Simulation summary

Task: estimate the HSE06 hybrid DFT result for the Mo_Ge defect in rutile GeO2 (P42/mnm) (charge +1, spin 1/2, about D2h symmetry, nucleus: Ge with 6 O at 1.85 to 1.92 Å, 2.94 Å from the atom with the most spin, mean of 2 alike) (remark: the isotropic part lacks core polarization).
Answer: a_iso(⁷³Ge) -44.9 MHz and uniaxial part (A∥ − A_iso)/2 of the Ge-73 hyperfine tensor -0.91 MHz

Q: What does HSE06 hybrid DFT give for the Co_Si defect in zinc-blende SiGe (F-43m) (an ordered alloy, charge 0, spin 1/2, about C3v symmetry, nucleus: Ge with 1 Co at 2.35 Å and 3 Si at 2.40 Å, 2.35 Å from the atom with the most spin) (remark: may be spin-contaminated; the isotropic part lacks core polarization)?
A: The a_iso(⁷³Ge) is -28.5 MHz and the uniaxial part (A∥ − A_iso)/2 of the Ge-73 hyperfine tensor is -1.85 MHz.

Q: What does PBEsol on HSE06 geometries give for C on Ge's site next to a vacancy of Ge in diamond-cubic Ge (Fd-3m) (at the measured lattice, charge -2, spin 1, about Cs symmetry, nucleus: Ge with 4 Ge at 2.44 to 2.48 Å, 3.55 Å from the atom with the most spin) (remark: the isotropic part lacks core polarization)?
A: The a_iso(⁷³Ge) is -4.29 MHz and the uniaxial part (A∥ − A_iso)/2 of the Ge-73 hyperfine tensor is -0.94 MHz.

Task: estimate the PBEsol on HSE06 geometries result for the Ge_Al–Ge_Al complex in AlN (charge +1, spin 1/2, about Cs symmetry, nucleus: Ge with 4 N at 1.82 to 1.89 Å, part of the defect, 3.22 Å from the atom with the most spin) (remark: this charge is never the stable one; rough, as it's sensitive to the k-mesh; the isotropic part lacks core polarization).
Answer: a_iso(⁷³Ge) -8.39 MHz and uniaxial part (A∥ − A_iso)/2 of the Ge-73 hyperfine tensor -1.18 MHz